Simulation summary

Crystal	Space group	System	Theory	Formation energy of a 5 nm nanoparticle from MLIP-relaxed slabs (no DFT relaxation) [eV/atom]
tetragonal As1 B2 Ir5 Mg2	P4/mbm	-	r²SCAN, with faces that a learned potential relaxed and DFT didn't	-0.255
EuRu2P2	I4/mmm	face: (0 0 1)	r²SCAN, with faces that a learned potential relaxed and DFT didn't	-0.851
hexagonal Al3 B1 C3	P63/mmc	-	r²SCAN, with faces that a learned potential relaxed and DFT didn't	-0.013
BaMg2F6	C2/m	-	r²SCAN, with faces that a learned potential relaxed and DFT didn't	-3.839
rhombohedral intermetallic Sr3NdNi4	R-3m	-	r²SCAN, with faces that a learned potential relaxed and DFT didn't	0.050
rhombohedral thallium calcium fluoride TlCaF3	R3c	-	r²SCAN, with faces that a learned potential relaxed and DFT didn't	-3.196
tetragonal lanthanum scandium antimonide LaScSb	I4/mmm	face: (0 0 1)	r²SCAN+rVV10, with faces that a learned potential relaxed and DFT didn't	-0.798
trigonal cesium sodium beryllium phosphide CsNaBe2P2	P-3m1	face: (0 0 1)	BEEF-vdW, with faces that a learned potential relaxed and DFT didn't	-0.310
monoclinic Al1 B1 Ba1 O4	C2/c	-	r²SCAN, with faces that a learned potential relaxed and DFT didn't	-3.018
monoclinic Gd1 H1 O2	P21/m	-	r²SCAN, with faces that a learned potential relaxed and DFT didn't	-2.710
orthorhombic cerium tin sulfide Ce2SnS5	Pbam	-	r²SCAN, with faces that a learned potential relaxed and DFT didn't	-1.548
CuNbF6	P-31c	-	r²SCAN, with faces that a learned potential relaxed and DFT didn't	-2.805
ScInSi	Cmcm	-	r²SCAN, with faces that a learned potential relaxed and DFT didn't	-0.325
tetragonal Ba1 O5 Si1 Sr2	I4/mcm	-	r²SCAN, with faces that a learned potential relaxed and DFT didn't	-3.079